First-principles data

| Formula | Space group | System | Functional | Volume per atom [Å³ per atom] |
|---|---|---|---|---|
| Ba2Pt2Au2BiAsP2 | No. 99 | - | SOGGA11 | 22.2 |
| Ta2Mo3 | C2/m | - | SCAN | 16.3 |
| NbSn2S4Se2 | No. 156 | - | r2SCAN+D3(BJ) | 23.1 |
| SrCaSi4O10 | P1 | - | r2SCAN meta-GGA | 10.4 |
| Rb5AgO2S | No. 123 | - | HSE06 hybrid DFT | 32.1 |
| Ca2GdIr | Cmcm | - | HSE03 | 30.1 |
| Sn3Te | No. 82 | - | PET-OMAD-S (machine-learned potential) | 28.1 |
| MgSc2SiO6 | P-6m2 | - | r2SCAN meta-GGA | 10.7 |
| BaGa2HfO6 | No. 148 | - | WC | 15.1 |
| SrMgHg2In2 | P-3m1 | - | DFT (PBEsol) | 25.4 |
| TiMo5Al2 | No. 115 | - | r2SCAN meta-GGA | 15.2 |
| Li2MgBeN2 | No. 160 | - | r2SCAN meta-GGA | 8.6 |
| Mg2Ni10As3P | No. 5 | - | HSE06 hybrid DFT | 12.9 |
| Si2C3 | No. 160 | at a pressure of 4 GPa | rev-vdW-DF2 | 9.6 |
| Zn2Si2PSb2As | No. 5 | under biaxial strain of +4.5% in the (001) plane | HSE06 hybrid DFT | 25.1 |
| C6F8O4 | P-1 | at 4.5 GPa | r2SCAN+D3(BJ) | 9.7 |